WMoTe4 (P-6m2) was studied in r2SCAN+rVV10 (remark: without LO-TO splitting), where its highest zone-center phonon frequency equals 292 cm⁻¹.
BiSrBa (No. 139) (biaxially strained by +1% in the (001) plane) was studied in SevenNet-0 (machine-learned potential), where its energy relative to the unstrained cell equals 0.600 meV/atom and its mean in-plane stress, positive in tension equals 0.223 GPa.